DFT results

## SrCa2Zn5Ga4 (C2, No. 5)
r²SCAN results
incompressibility: 60 GPa

## Ni5In(100) slab (Cmmm, No. 65), 5.5 Å thick
HSE results
DOS within ~0.2 eV of EF: 0.269 states/eV per atom
electron spin polarization in an energy window around EF: 13.65 %
largest atomic spin magnetic moment: 1.049 μ_B

## In5PAs2Sb2 (Imm2), (100) surface, 8.8 Å film
LDA results
ionization energy: 4.9 eV

## SrIr2CuGa4 (R-3m, No. 166)
HSE results
DOS within ~0.2 eV of EF: 0.391 states/eV per atom